According to r2SCAN+U, lanthanum molybdenum oxide (LaMo2O6) (P2_1, No. 4) has an electron effective mass me* along the b direction of 29 m_0 and an electron effective mass along an axis tilted 5 degrees from [101] of 32 m_0. At the r2SCAN+rVV10 level, C8H18N2S (P-1, No. 2) shows a computed electronic band gap of 3.02 eV.